## (001)-oriented rock salt BrLi surface (Fm3̄m), film thickness 8.1 Å
revPBE+D3(BJ) results
IP: 6.7 eV

## beta-O₂Sb (C2/c), Ge_Sb (4-fold site), substituted fraction x = 1/12
PBE0 results
remark: doubtful
computed largest energy gap near the Fermi level: 2.721 eV
experiment: undoped O2Sb (phase not stated): optical gap 2.95 eV (UV spectroscopy)